Within BEEF-vdW, Al$_{17}$La$_{2}$ in R$\bar{3}$m (compare: mixture) is found to have an E$_{f}$ (BEEF-vdW) of -0.172 eV/atom, a standard deviation σ$_{BEEF}$ of the formation energy E$_{f}$ of 0.028 eV/atom, a spread of ΔE = E − E(competing-phase mixture) of 10 meV per atom and an ensemble probability of stability against decomposition into its competing phases of 1 %.
Within DFT-r2SCAN, BCo$_{2}$Nb in Pnma is found to have a bandwidth of hyperbolic dispersion of 0.00 eV, a metric chroma (C*) of 2, a lightness L* of 81, a CIELAB a* of 1, a colour coordinate b* of 2 and an integrated solar absorptance A$_{sol}$ of an optically flat surface of 40 %.
Within r2SCANh, ordered MgTe$_{0.25}$Se$_{0.5}$S$_{0.25}$ in Pmn2$_{1}$ is found to have a formation energy of -1.44 eV/atom.
Y2ZrO5 in P21/c (temperature: 300) was studied in Boltzmann equation in r2SCAN, where its κ$_{l}$,avg (300 K, phonon BTE, r2SCAN) equals 1.73 W m⁻¹ K⁻¹, its lattice contribution to the thermal conductivity along the least conducting axis at room temperature, calculated by solving the BTE with the r²SCAN functional equals 1.49 W m⁻¹ K⁻¹, its ratio of κ$_{L}$ in the most conductive direction to that in the least conductive at room temperature (Boltzmann transport, r²SCAN) equals 1.33, its average frequency-normalised phonon broadening at room temperature at the r2SCAN level equals 7.3 % and its relative coherence contribution to the lattice thermal conductivity at room temperature (BTE, r2SCAN) equals 47.06 %.
C$_{4}$NTi$_{8}$ in R$\bar{3}$m was studied in DFT-r2SCAN, where its D$_{calc}$ equals 4.67 g cm⁻³, its formation energy with respect to competing phases equals 15 meV per atom, its cohesive energy equals 6.60 eV/atom and its total density of states (TDOS) at E$_{F}$ equals 0.39 per eV per atom.
Within DFT-r2SCAN, the (011) surface of MnP-type PW is found to have a surface energy of 1.72 J m-2.
Within Boltzmann equation in r2SCAN+rVV10, GeIn$_{2}$Te in I$\bar{4}$2d is found to have a relative coherence contribution to the lattice thermal conductivity at room temperature (BTE, r2SCAN) of 1.84 %, a ratio of κ$_{L}$ in the most conductive direction to that in the least conductive at room temperature (Boltzmann transport, r²SCAN) of 1.15, a lattice contribution to the thermal conductivity along the least conducting axis at room temperature, calculated by solving the BTE with the r²SCAN functional of 4.88 W m⁻¹ K⁻¹, an average phonon linewidth-to-frequency ratio at room temperature from the Boltzmann transport equation with r2SCAN of 1.04 % and a direction-averaged lattice thermal conductivity κ$_{L}$ at room temperature from dispersion-corrected r2SCAN of 5.37 W m⁻¹ K⁻¹.
Within DFT-r2SCAN, HfTaB2 in Amm2 is found to have a bulk modulus B$_{0}$ of 245 GPa.
cubic Laves phase CaPt$_{2}$ was studied in DFT-r2SCAN, where its v$_{F}$ (rms) equals 4.95 10⁵ m/s, its ω$_{p}$ (E ∥ a) equals 4.85 eV, its ω$_{p}$,b equals 4.85 eV and its c-axis plasma energy ħω_p equals 4.85 eV.
As$_{3}$SbTe$_{6}$ in P2$_{1}$/m was studied in AMSET without the carriers' screening of phonons (r2SCAN's bands fitted to HSE06's, with spin-orbit coupling), where its Fröhlich scattering fraction for electrons in the impurity-free crystal at 900 K equals 91 %, its best-to-worst-axis S²σ ratio at 900 K from AMSET, at the electron concentration that maximizes the best-axis S²σ equals 3.0, its peak n-type thermoelectric power factor S²σ at 900 K along the most favorable axis, from AMSET equals 13.8 μW/(cm K²), its electrical conductivity at an electron concentration of 10¹⁹ cm⁻³ and 900 K (AMSET) equals 34 S/cm and its electron drift mobility μ computed using AMSET at a carrier density of 10¹⁹ cm⁻³ and 900 K equals 18 cm²/Vs.
Ba$_{3}$In$_{2}$O$_{6}$ in I4/mmm was studied in phonons at Γ and the response to a field (r2SCAN), where its static dielectric constant used in AMSET equals 22.2 and its effective polar optical phonon energy equals 43 meV.
Within a learned potential, quasi-harmonic to first order, on a structure that the potential relaxed and DFT didn't, Ru$_{2}$ScZr in Fm$\bar{3}$m is found to have an axial thermal expansivity (1/c)(dc/dT) at room temperature from an ML potential of 7.1 10⁻⁶/K.
Ca3AlSb3 in Pnma was studied in DFT-r2SCAN, where its phononic thermal conductivity κ$_{ph}$ parallel to the crystallographic a axis at room temperature from the BTE at the r2SCAN level equals 1.53 W m⁻¹ K⁻¹, its b-axis lattice thermal conductivity at room temperature from the Boltzmann transport equation with r2SCAN equals 2.54 W m⁻¹ K⁻¹, its c-axis phonon thermal conductivity κ$_{ph}$ at room temperature (Boltzmann transport equation, r²SCAN meta-GGA) equals 1.02 W m⁻¹ K⁻¹, its phonon mean free path at which the normalized cumulative κ$_{L}$ reaches 0.5 (BTE with r2SCAN, T = 300 K) equals 23.9 nm, its isotopically pure average lattice thermal conductivity at room temperature (r2SCAN, BTE) equals 1.71 W m⁻¹ K⁻¹ and its Γ$_{4ph}$/Γ$_{total}$ of heat-carrying phonons at room temperature (r2SCAN, BTE) equals 5.3 %.
Within DFT-HSE06, mullite-type Al$_{4}$Bi$_{2}$O$_{9}$ is found to have an ε$_{∞}$ of 3.77, a lowest zone-centre optical mode frequency of 62 cm^-1 and a max. Gamma-point phonon frequency (incl. LO/TO splitting) of 957 cm^-1.
Within DFT-r2SCAN, Fe$_{8}$Ga$_{2}$Sn in C2/m is found to have an atomic volume of 13.0 Å3/atom.
hcp Dy was studied in DFT-r2SCAN (remark: 4f moments left out; the magnetic order is undecided), where its maximum on-site magnetic moment equals 0.35 μB, its saturation magnetic polarisation J$_{s}$ equals 0.22 T, its magnitude of the spin polarisation of the Fermi-level density of states equals 1 % and its lowest energy among non-FM spin configurations, referenced to FM equals 1 meV per magnetic atom. Measurements on Dy (P63/mmc) find an ordered moment of 9.5 μB (for Dy, same in ferromagnetic and helical states, neutron diffraction) and a saturation magnetisation of 3.833 T (0 K).